{"compound": "CsTlClI(1 1 0) surface", "space_group": "P4mm", "system": "10.5 Å film", "method": "HSE06@PBE", "theoretical energy band gap [eV]": 3.59}
{"compound": "TiSnSe(11-20) surface", "space_group": "P3m1", "system": "8.4 Å film", "method": "PBEsol", "surface energy [J m-2]": 1.01}
{"compound": "ordered Si0.5Sn0.5(0001) surface", "space_group": "P-6m2", "system": "21.1 Å film, hydrogen-capped", "method": "r2SCAN+rVV10", "electron affinity [eV]": 4.16}
{"compound": "L12 Fe3Ni", "system": "neutral O_i, 32-atom cell", "method": "PBEsol", "remark": "doubtful", "net spin magnetic moment per cell [μB]": 47.94, "largest on-site spin moment [μB]": 2.038}
{"compound": "Ti4C3N", "space_group": "R-3m", "system": "S_N, 1 in 4", "method": "PBEsol", "ΔE_sub [eV]": 2.16}
{"compound": "AgCuAl", "space_group": "P3m1", "system": "neutral Ag_Cu, 27-atom cell", "method": "PBEsol", "average outward displacement of the defect's nearest neighbors [Å]": 0.045, "displacement d_max of the most displaced host atom [Å]": 0.053}
{"compound": "HgCd3S3Se", "space_group": "P3m1", "system": "neutral V_Cd (next to 4 S), 32-atom cell, from the pure elements", "method": "r²SCAN", "E_f [eV]": 4.25}
{"compound": "NiSn", "space_group": "Pnma", "method": "PBEsol", "ΔHf [eV/atom]": -0.25, "observed": "NiSn (phase not stated): formation enthalpy = -62.7 kJ/mol (298 K)"}
{"compound": "TaMo4", "space_group": "Fmmm", "method": "PBE", "DOS within ~0.2 eV of EF [states/eV per atom]": 0.545}
{"compound": "TlYS2", "space_group": "R-3m", "system": "neutral Y_Tl, 28-atom cell, from the pure elements", "method": "PET-MAD-S 1.6 (machine-learned potential)", "E_f [eV]": -1.09}
{"compound": "CoNiH2", "space_group": "P4/mmm", "method": "LDA (VWN)", "remark": "doubtful: it includes the strain energy of another functional's geometry", "ΔH_mix relative to NiH (Fm-3m) and CoH (Fm-3m) [meV per atom]": 38.19}
{"compound": "Ga5NP3As", "space_group": "Imm2", "method": "PET-OMat-S (machine-learned potential)", "ΔHf [eV/atom]": -0.29}
{"compound": "alpha-magnesium dichloride", "space_group": "R-3m", "system": "neutral V_Cl, 36-atom cell, Mg-rich", "method": "PBEsol+D3(BJ)", "remark": "doubtful: it includes the strain energy of another functional's geometry", "E_f [eV]": 2.11}
{"compound": "Ga4AlIn3O12", "space_group": "R3", "method": "PBEsol", "theoretical energy band gap [eV]": 1.75}
{"compound": "ordered AlP0.75Sb0.25", "space_group": "Cm", "method": "GFN1-xTB (tight binding)", "Γ-point frequency of the computational cell's topmost phonon branch [cm^-1]": 421.3}
{"compound": "Zr6GaTe2", "space_group": "P-62m", "method": "PW91", "remark": "doubtful", "DOS within ~0.4 eV of EF [states/eV per atom]": 0.709}
{"compound": "MgGa2GeN4", "space_group": "I-4", "system": "Si_Ga (site 2 of 2), 1 in 10", "method": "r²SCAN", "ΔE_sub [eV]": 0.11}
{"compound": "quartz-type germanium oxide(0001) surface", "system": "7.6 Å film", "method": "PBEsol", "ionisation energy [eV]": 8.24}
{"compound": "rocksalt aluminum antimonide", "method": "RPBE", "remark": "doubtful", "DOS within ~0.4 eV of EF [states/eV per atom]": 0.490}
{"compound": "1T-TiSe2", "space_group": "P-3m1", "system": "sheet, 3 layers", "method": "r2SCAN+rVV10", "workfunction [eV]": 5.50}
{"compound": "t-hafnium dioxide", "system": "Y_Hf, 1 in 8", "method": "PBEsol", "net spin magnetic moment per cell [μB]": 0.989, "largest on-site spin moment [μB]": 0.067}
{"compound": "Li2AgGe(1 1 0) surface", "space_group": "Fm-3m", "system": "4.4 Å film", "method": "PBEsol", "theoretical energy band gap [eV]": 0.00}
{"compound": "IrSbS", "space_group": "Pmn21", "system": "(100) surface, 9.6 Å film", "method": "LAK", "ionisation energy [eV]": 4.99}
{"compound": "MoGeSi", "space_group": "I4mm", "system": "W_Mo, 11.1% W", "method": "AM05", "DOS within ~0.4 eV of EF [states/eV per atom]": 0.196}